Computed values

Q: What does AM05 give for a neutral Ga vacancy in Ti3Co2Ga3 [P31m] (24-atom cell, from the pure elements) (remark: doubtful: it includes the strain energy of another functional's geometry)?
A: The ΔEf is 2.8 eV.

Task: estimate the MACE-MPA-0 (machine-learned potential) result for Sc5As4Se [Immm].
Answer: lowest zone-center optical phonon frequency (negative if imaginary) 84.29 1/cm